Calculated properties

WC gives BiSbGa2O6 (Cm) (remark: doubtful: it includes the strain energy of another functional's geometry) an energy of mixing from BiGaO3 and SbGaO3 in the Cm structure of 7.307 meV/atom.